Computed values

When KLaSiS4 (P21) is calculated with r2SCAN meta-GGA, the electron DOS mass is 2.41 m_0, the hole density-of-states effective mass is 3.53 m_0, the smallest vertical gap to the next band up among states near the conduction band edge is 0.29 eV, the m*<sub>e</sub> along the lightest axis is 1.20 m_0, the electron effective mass in the heaviest direction is 4.25 m_0 and the energy separation between the CBM and the opposite-spin conduction band edge is 0.00 eV.